First-principles data

amorphous oxide with a metal composition of In:Ga:Zn = 1:1:4, O atom (bonded to 4 Zn; 2.90 Å from the defect) at an O vacancy holding one H (charge -1; as H on metal; the missing O was bonded to 4 Zn; nearest metals Zn at 1.9 Å, Zn at 2.1 Å, Zn at 2.1 Å, Zn at 2.8 Å and Zn at 3.0 Å) by r2SCAN (remark: not checked against measurements; a learned potential made the glass; it may ionize in a larger cell; metals trap two of the electrons, and in HSE06 such forms are almost never as stable as charge +1; without the cell's charged background, about 0.2 eV higher per unit of positive charge; with the core hole its sign may differ) -> initial-state O 1s binding-energy shift (relative to its element's mean in the defect-free film) 0.20 eV, initial-state O 1s binding-energy shift (relative to the same atom without the defect) 0.12 eV
reduced-density amorphous InGaZnO₄ (ρ = 5.24 g cm⁻³), O atom (bonded to 1 In, 1 Ga and 1 Zn; 2.63 Å from the defect) at interstitial H (charge +1; as a hydroxyl; nearest metals Ga at 2.4 Å, Zn at 2.5 Å, In at 2.9 Å, Zn at 2.9 Å and Zn at 3.0 Å) by r2SCAN (remark: not checked against measurements; a learned potential made the glass; includes a lasting rearrangement of the glass; without the cell's charged background, about 0.2 eV higher per unit of positive charge; with the core hole its sign may differ) -> initial-state O 1s binding-energy shift (relative to its element's mean in the defect-free film) 0.02 eV, initial-state O 1s binding-energy shift (relative to the same atom without the defect) 0.13 eV